Simulation summary

BN (space group F-43m), Be on B's site next to C on N's site, charge -1, spin 1/2, about C3v symmetry, nucleus: B with 4 N at 1.55 to 1.57 Å, 3.83 Å from the atom with the most spin, mean of 3 alike
functional: PBEsol on HSE06 geometries
¹¹B Fermi contact term A_iso: 3.16 MHz
¹¹B anisotropic hyperfine constant b (A∥ = a + 2b): 1.03 MHz
¹¹B quadrupolar coupling constant CQ: -0.18 MHz
site spin magnetisation (Voronoi-cell integration): 0.006 electrons